rock-salt BaS (Fm-3m, #225) ((111) biaxial strain, ε∥ = +1.5%, ε⊥ = 0) was studied in GLLB-SC, where its calculated electronic band gap equals 4.5 eV. In experiments on unstrained BaS (Fm-3m), the band gap is 3.78 eV.
C (Fd-3m) (at 4 GPa) was studied in PW91, where its calculated electronic band gap equals 4.3 eV. Experiment gives C (diamond, Fd-3m) at ambient pressure a band gap of 5.47 eV (300 K).
Au₂AgIn (P3m1, #156) was studied in DFT (PBEsol), where its calculated electronic band gap equals 0.0 eV.
Within WC, wurtzite InN (P63mc) is found to have a calculated electronic band gap of 0.0 eV. Experiment gives InN (P63mc) a band gap of 0.7 eV (300 K, direct).